First-principles data

formula & symmetry & system & functional & remark & formation energy E$_{f}$ [eV] \\
\hline
Pd5AuIn4 & P4/mmm & neutral Au vacancy, 40-atom cell, from the pure elements & r²SCAN+D3(BJ)+SOC & doubtful: it includes the strain energy of another functional's geometry & 1.2 \\